- cleavage of the Sn(OH)–OH bond in gas-phase Sn(OH)2: r²SCAN-D4//ωB97X-D3(BJ) (remark: not checked against measurements) ΔE_diss(0 K) 4.05 eV
- gas-phase dissociation GeF4(NCMe) → GeF3(NCMe) + F, NCMe: acetonitrile: ωB97M-V//ωB97X-D3(BJ) (remark: not checked against measurements) ΔE_diss(0 K) 5.17 eV
- the gas-phase dissociation MoMeCl3 → MoCl3 + CH3: CCSD(T)//ωB97X-D3(BJ) (remark: not checked against measurements) ΔE_diss(0 K) 2.25 eV
- the gas-phase dissociation CoFCl2 → CoFCl + Cl: B2GP-PLYP-D3(BJ)//ωB97X-D3(BJ) (remark: not checked against measurements) ΔE_diss(0 K) 1.73 eV
- the gas-phase dissociation Ta(NEt2)2 → Ta(NEt2) + NEt2: PBE0-D3(BJ)//ωB97X-D3(BJ) (remark: not checked against measurements) ΔE_diss(0 K) 3.91 eV
- gas-phase dissociation MoCp(CO)2 → MoCp(CO) + CO: B2GP-PLYP-D3(BJ)//ωB97X-D3(BJ) (remark: not checked against measurements; a ground state's spin is unsure; spin-contaminated) ΔE_diss(0 K) 2.21 eV
- the gas-phase dissociation HfCl2(OH)2 → HfCl(OH)2 + Cl: B2GP-PLYP-D3(BJ)//ωB97X-D3(BJ) (remark: not checked against measurements) ΔE_diss(0 K) 5.34 eV
- cleavage of the RuBr2(CO)–CO bond in gas-phase RuBr2(CO)2: ωB97M-V//ωB97X-D3(BJ) (remark: not checked against measurements) ΔE_diss(0 K) 1.47 eV
- gas-phase dissociation Mg(NH2)(OtBu) → Mg(NH2) + OtBu: ωB97M-V//ωB97X-D3(BJ) (remark: not checked against measurements) ΔE_diss(0 K) 4.24 eV
- Be + O dissociation channel of the isolated BeO molecule: r²SCAN-D4//ωB97X-D3(BJ) (remark: not checked against measurements) ΔE_diss(0 K) 4.72 eV
- gas-phase dissociation StBu → tBu + S, parent molecule: tert-butanethiyl radical: B2GP-PLYP-D3(BJ)//ωB97X-D3(BJ) (remark: not checked against measurements) ΔE_diss(0 K) 2.87 eV
- cleavage of the SnO–OH bond in gas-phase SnO(OH): B2GP-PLYP-D3(BJ)//ωB97X-D3(BJ) (remark: not checked against measurements) ΔE_diss(0 K) 1.67 eV
- gas-phase dissociation AlMe3(NMe3) → AlMe3 + NMe3: ωB97M-V//ωB97X-D3(BJ) (remark: not checked against measurements) ΔE_diss(0 K) 1.18 eV
- splitting of a free SbO2Br molecule into neutral SbO2 and Br fragments: ωB97M-V//ωB97X-D3(BJ) (remark: not checked against measurements) ΔE_diss(0 K) 1.83 eV
- gas-phase dissociation CoCp(CO)(N2) → CoCp(CO) + N2: B2GP-PLYP-D3(BJ)//ωB97X-D3(BJ) (remark: not checked against measurements; a ground state's spin is unsure) ΔE_diss(0 K) 1.09 eV
- Fe + PF3 dissociation channel of the isolated Fe(PF3) molecule: PBE0-D3(BJ)//ωB97X-D3(BJ) (remark: not checked against measurements; a ground state's spin is unsure) ΔE_diss(0 K) 0.28 eV
- the gas-phase dissociation Rh(CO)3(NO) → Rh(CO)3 + NO: ωB97M-V//ωB97X-D3(BJ) (remark: not checked against measurements; far from the other functionals) ΔE_diss(0 K) 1.13 eV
- gas-phase dissociation BCl(NMe3) → BCl + NMe3: PBE0-D3(BJ)//ωB97X-D3(BJ) (remark: not checked against measurements) ΔE_diss(0 K) 0.62 eV
- the gas-phase dissociation SiHFClI → SiHFI + Cl: PBE0-D3(BJ)//ωB97X-D3(BJ) (remark: not checked against measurements) ΔE_diss(0 K) 4.63 eV
- the gas-phase dissociation SiF2I → SiFI + F: B2GP-PLYP-D3(BJ)//ωB97X-D3(BJ) (remark: not checked against measurements) ΔE_diss(0 K) 4.68 eV
- cleavage of the FeBr–CO bond in gas-phase FeBr(CO): B2GP-PLYP-D3(BJ)//ωB97X-D3(BJ) (remark: not checked against measurements; a ground state's spin is unsure) ΔE_diss(0 K) 1.88 eV
- splitting of a free TeHI molecule into neutral TeH and I fragments: CCSD(T)//ωB97X-D3(BJ) (remark: not checked against measurements) ΔE_diss(0 K) 1.51 eV
- cleavage of the Mo(CO)2–C6H6 bond in gas-phase Mo(C6H6)(CO)2: B2GP-PLYP-D3(BJ)//ωB97X-D3(BJ) (remark: not checked against measurements; a ground state's spin is unsure) ΔE_diss(0 K) 3.29 eV
- N + I dissociation channel of the isolated NI molecule: r²SCAN-D4//ωB97X-D3(BJ) (remark: not checked against measurements) ΔE_diss(0 K) 1.89 eV